In-Zn-O in the amorphous phase (In:Zn at. ratio 1:2), O atom (neighbours Zn at 1.96 Å (which has 4 O), Zn at 2.05 Å (4 O), In at 2.22 Å (6 O), In at 2.24 Å (5 O)), defect-free, melt-quenched sample 1, broadened by 1 eV, energy scale aligned to the experimental peak of ZnO / r2SCAN with half a core hole (remark: not checked against measurements; a learned potential made the glass) / O K-edge absorption cross section at the 1st of 2 peaks 0.80 Mb / oxygen K-edge photoabsorption cross section at peak 2 of 2 1.00 Mb
breaking of the In-N bond in a cluster model of InN, In(OH)F(H2O)-NHIn(OH)2(H2O), on reaction with OH⁻ in the aqueous phase, microsolvated by 3 additional H2O, c(etchant) = 1 mol/L, bond hydrolysis / ωB97M-V/SMD//B3LYP-D4 (remark: this method missed its lab check; the change with temperature is unreliable; the metal has fewer neighbors than in many solids, so may react far more easily than its film; the metal may hold too few waters; ωB97M-V's barriers on metals are below measured ones; forms with a further bridge, which can be much lower, were left out) / Gibbs energy of activation at 80 °C taken as the largest increase from the reactants or any preceding minimum 68.1 kJ/mol / log10(k_Eyring/s⁻¹) per bond at 80 °C with 1 mol/L etchant 2.8
Ge diffusion along the (11-21)[1-100] symmetric tilt grain boundary in hcp Ru / RPBE (remark: the same calculation in r2SCAN missed its lab check) / segregation energy from the energetically most favorable site in bulk ruthenium (negative if exothermic) -0.66 eV
fluorinated α-Al2O3(0001) with 10.2 F/nm², reaction Al* + F* + Hdmae(g) → Al(dmae)* + HF(g) (dmae = 2-dimethylaminoethoxide) at a top Al atom (originally bonded to 3 F and 3 O), after surface restructuring, in a cell of 1.37 nm² / ωB97M-V//r2SCAN+rVV10 (remark: not checked against measurements; the surface has many rebuilt forms, and lower ones may exist) / ligand-uptake reaction energy -2.36 eV
atomic nitrogen adsorbed on the clean (100) facet of Ni, 1.04/nm² coverage / vdW-DF2 / shortest adsorbate–surface N–Ni distance 1.88 Å
p(2×2)-O/Ir(111) (0.25 ML, fcc hollow), Br atom (bonded to Ti) of intact adsorbed TiBr4, adsorption density 0.98 nm⁻² / PBEsol ΔSCF on r2SCAN+rVV10 geometries (remark: its lab check passed, but had no case like this; at best metastable, as a reacted form is lower; a bond of the surface opens) / BE(Br 3d5/2) relative to the Fermi edge with single-line experimental calibration 68.45 eV
F-43m AlAs host with germanium incorporated at 1.56% of the aluminum lattice positions (3.4×10²⁰ cm⁻³), neutral dopants on a regular lattice, r2SCAN cell of the dopant-free crystal, SOC off / DFT-r2SCAN (remark: not checked against measurements) / calculated Δ(E_C − E_V) on doping for the host-like band edges -0.004 eV
tetragonal InAlP2 (P-4m2), Ru substituting for In (Ru_In), growth conditions chosen to minimise the dopant's formation energy, chemical potentials of -0.72 eV (Ru) and -0.09 eV (In) referenced to the elements / r2SCAN with HSE06 band edges (remark: not checked against measurements) / defect formation energy at the valence band maximum (q = +2) 1.75 eV / defect formation energy at the valence band maximum (q = +1) 1.60 eV / defect formation energy at the valence band maximum (q = 0) 2.54 eV / defect formation energy at the valence band maximum (q = -1) 4.07 eV / defect formation energy at the valence band maximum (q = -2) 6.18 eV / ΔH_f (E_F = E_VBM + E_g/2) 2.54 eV
Mo2C (Pbcn), F migration by the interstitial mechanism, in the fastest direction, along [001], under 1 bar of F2, as if the solution stayed dilute and no compound formed / PBEsol + harmonic transition-state theory on rescaled r2SCAN geometries and vibrations (remark: not checked against measurements) / log₁₀ of the permeability Φ (atoms m⁻¹ s⁻¹) at 100 °C 1.5 / log₁₀ of the permeability Φ (atoms m⁻¹ s⁻¹) at 400 °C 8.7 / log₁₀ of the permeability Φ (atoms m⁻¹ s⁻¹) at 800 °C 12.1
zinc blende gallium arsenide (F-43m), Te substituting for As neighboring an As monovacancy (Te_As–V_As), total spin moment of 1 μB in the +1 charge state and 0 μB in the 0 charge state / HSE06 + one-dimensional multiphonon theory (remark: one charge is never the lowest (negative U); one vibration describes it poorly; from an extrapolated curve; such values missed their lab check badly, and real capture can be far faster) / hole capture cross-section σ_p at 300 K via direct multiphonon emission, defect charge q = 0 before capture 2e-14 cm² / hole capture cross-section σ_p at 150 K via direct multiphonon emission, defect charge q = 0 before capture 3e-14 cm² / hole capture cross-section σ_p at 450 K via direct multiphonon emission, defect charge q = 0 before capture 1.5e-14 cm² / hole capture coefficient C_p at 300 K by direct multiphonon capture, initial charge state 0 3.1e-07 cm³/s / E_a(σ_p) near 300 K, q = 0 before capture -0.02 eV
In-Zn-O in the amorphous phase (In:Zn at. ratio 5:1), O atom (bonded to 2 In and 2 Zn at 2.02 to 2.16 Å), defect-free, melt-quenched sample 7 / LAK on r2SCAN geometries (remark: such values missed their lab check; a learned potential made the glass) / ¹⁷O quadrupolar coupling constant C_Q 4.10 MHz
monoclinic zirconia (P2_1/c), C substituting for O neighboring Sr substituting for Zr (C_O–Sr_Zr), charge -1, spin 1/2, on the O site with 3 Zr at a mean 2.09 Å, about C1 symmetry, nucleus: Zr with 7 O at 2.05 to 2.27 Å, 3.13 Å from the atom with the most spin / r2SCAN on HSE06 geometries (remark: the sign means little, as η is near 1) / ⁹¹Zr quadrupole coupling constant C_Q -24.4 MHz